{"formula": "monoclinic HfO2", "sg": "P2_1/c", "case": "substitutional tungsten on the hafnium site adjacent to substitutional strontium on the hafnium site, charge -2, spin 1, about C1 symmetry, nucleus: O with 1 W at 1.97 Å, 1 Hf at 2.00 Å and 1 Sr at 2.43 Å, 1.97 Å from the atom with the most spin", "xc": "DFT-HSE06", "¹⁷O HFC principal value Aii (lowest in magnitude) [MHz]": 1.83, "intermediate-magnitude principal value of the ¹⁷O hyperfine tensor [MHz]": -4.64, "¹⁷O A-tensor eigenvalue of largest magnitude [MHz]": 5.68, "core-polarization contribution to the ¹⁷O isotropic hyperfine coupling constant [MHz]": 1.88}